RuSn in Pm$\bar{3}$m, (1 1 0) surface plane, 18.1 Å thick layer by HSE06 (remark: doubtful: the k-mesh, or the interpolation on it, may be too coarse) → work function Φ 4.75 eV
La2Sb in Pnma, (001) surface, 5.2 Å film by HSE06 → work function Φ 2.82 eV
Ti$_2$TaIr, thin film exposing the (110) face, around 9 angstroms thick, outermost iridium swapped out for rhodium by LDA → work function Φ 4.47 eV
LaAg$_3$In$_2$ in P6$_3$/mmc, (10$\bar{1}$0) surface plane, 4.1 Å thick layer by HSE06 → work function Φ 3.75 eV
Ag3Te2 in P-421m, (101) surface, 8.3 Å film by BEEF-vdW → work function Φ 5.41 eV
AgIn2PSe2 in I-4m2, (100) surface, 8.4 Å film by LDA → work function Φ 4.90 eV
Pd4Au4Bi in I4/mmm, (110) surface, 12.3 Å film by PBEsol → work function Φ 5.19 eV
AgCuZn2 in I-4m2, (100) surface, 3.7 Å film by PBEsol → work function Φ 4.34 eV
Sc$_2$Zn in Pnma, (1 0 0) surface plane, 12.3 Å thick layer by PBEsol → work function Φ 2.99 eV
Au$_3$Cu in Pmmm, (1 1 0) surface plane, 8.1 Å thick layer by PBEsol → work function Φ 5.09 eV
ZrZn$_2$Sb in I$\bar{4}$m2, (1 0 0) surface plane, 4.0 Å thick layer by PBEsol → work function Φ 4.29 eV
GdB2, (11-20) film, about 8 Å thick, with Sc for the outermost Gd by PBEsol → work function Φ 3.71 eV
In2SSeTe, neutral selenium-on-tellurium antisite (SeTe) in a sheet, periodic cell with 35 atoms by r2SCAN (remark: doubtful) → work function Φ 5.46 eV
La2CuAl6Si4 in R-3m, (10-11) surface, 3.6 Å film by HSE06 → work function Φ 4.22 eV
Ni$_6$Ge$_2$Si in P$\bar{6}$2m, (10$\bar{1}$0) surface plane, 16.7 Å thick layer by HSE12s → work function Φ 4.86 eV
TiIrAl$_2$ in I$\bar{4}$m2, (1 0 0) surface plane, 5.8 Å thick layer by PBEsol → work function Φ 4.33 eV
YCuSb2 in P4/nmm, (100) surface, 10.6 Å film by r2SCAN+rVV10 → work function Φ 4.42 eV
Hf$_5$CoZn$_4$ in P4/mmm, (1 1 0) surface plane, 9.1 Å thick layer by LDA → work function Φ 3.96 eV
TiSnSSe$_3$, neutral missing sulfur atom (3-fold site) in a sheet, 36-atom host supercell by r2SCAN (remark: doubtful) → work function Φ 5.55 eV
CuGeP$_2$ in I$\bar{4}$2d, (1 1 0) surface plane, 5.6 Å thick layer by PBEsol → work function Φ 5.21 eV
PdSe, (11-20) film, about 11 Å thick by mBEEF → work function Φ 5.39 eV
LaAuZn$_2$In in I$\bar{4}$m2, (1 0 0) surface plane, 4.4 Å thick layer by AM05 → work function Φ 3.54 eV
Ti$_2$TaNb$_3$ in P$\bar{1}$, (0 1 0) surface plane, 10.7 Å thick layer by SOGGA → work function Φ 3.69 eV
BaSrMgPd in R3m, (11-20) surface, 6.9 Å film by r2SCAN → work function Φ 2.69 eV